Formula, Case, Functional, Remark, "Adsorption Gibbs free energy ΔG_ads(T, p) at T = 200 °C and p = 10 Pa, harmonic approximation [eV]", "Adsorption Gibbs free energy ΔG_ads(T, p) at T = 300 °C and p = 10 Pa, harmonic approximation [eV]", "Adsorption Gibbs free energy ΔG_ads(T, p) at T = 400 °C and p = 10 Pa, harmonic approximation [eV]"
Ni/Si-terminated NiSi(111) with adsorbed HCHO, -, RPBE//rev-vdW-DF2, the same calculation in rev-vdW-DF2 missed its lab check on binding energies, -0.28, -0.02, 0.24
SiF2/Mo(110), -, optB88-vdW//rev-vdW-DF2, the same calculation in rev-vdW-DF2 missed its lab check on binding energies, -1.10, -0.85, -0.61
BH2OC(CF3)(CHC(CF3)(O)) adsorbed on Ru(0001), -, optB88-vdW//rev-vdW-DF2, the same calculation in rev-vdW-DF2 missed its lab check on binding energies, -1.66, -1.35, -1.04
Br* on Si-terminated NbSi2(10-12) (* = surface-bound atom), -, optB88-vdW//rev-vdW-DF2, the same calculation in rev-vdW-DF2 missed its lab check on binding energies, -2.22, -2.01, -1.80
HMe-amd adsorbed on Co/Si-terminated CoSi(100), "HMe-amd: N,N'-dimethylacetamidine", rev-vdW-DF2, this method missed its lab check on binding energies, -0.38, -0.06, 0.24
SiBr2Cl2 adsorbed on Si-terminated C49-TiSi2(021) (axes a < c < b), -, optB88-vdW//rev-vdW-DF2, the same calculation in rev-vdW-DF2 missed its lab check on binding energies, 0.78, 1.03, 1.29
SiI4 on Si-terminated tetragonal MoSi2(112), -, r²SCAN+rVV10//rev-vdW-DF2, "the same calculation in rev-vdW-DF2 missed its lab check on binding energies; an adsorbate has partly split; some starts fell apart, so it may be short-lived", -0.73, -0.48, -0.24
Ti(C6H6)2 on the γ-TiAl(110) surface terminated by Al, -, rev-vdW-DF2, this method missed its lab check on binding energies, 0.55, 0.80, 1.05
Rh(C2H4)2Cp adsorbed on Rh(211), -, optB88-vdW//rev-vdW-DF2, "the same calculation in rev-vdW-DF2 missed its lab check on binding energies; some starts fell apart, so it may be short-lived", -1.50, -1.19, -0.89
Hacac adsorbed on Si-terminated CoSi2(111), Hacac: acetylacetone (enol), optB88-vdW//rev-vdW-DF2, the same calculation in rev-vdW-DF2 missed its lab check on binding energies, 0.61, 0.91, 1.21
cyclo[CH(CH2CH3)CH2CH2CH2CH2] adsorbed on Ir(211), -, optB88-vdW//rev-vdW-DF2, the same calculation in rev-vdW-DF2 missed its lab check on binding energies, 0.11, 0.38, 0.64
SiH2Br2 adsorbed on W(110), -, optB88-vdW//rev-vdW-DF2, "the same calculation in rev-vdW-DF2 missed its lab check on binding energies; some starts fell apart, so it may be short-lived", -1.43, -1.16, -0.90
"SiClI3 adsorbed at the Ni-terminated (100) face of δ-Ni2Si, with axes b < a < c", -, rev-vdW-DF2, "this method missed its lab check on binding energies; some starts fell apart, so it may be short-lived", -0.52, -0.25, 0.02
adsorbed CH3NCH2 on Si-terminated Mo3Si(110), -, RPBE//rev-vdW-DF2, the same calculation in rev-vdW-DF2 missed its lab check on binding energies, 0.71, 0.99, 1.27
SiO adsorbed on Al-terminated RuAl(100), -, rev-vdW-DF2, this method missed its lab check on binding energies, -1.27, -1.02, -0.77
HCHO adsorbed on Al-terminated Al3Ta(110), -, optB88-vdW//rev-vdW-DF2, the same calculation in rev-vdW-DF2 missed its lab check on binding energies, -0.33, -0.07, 0.19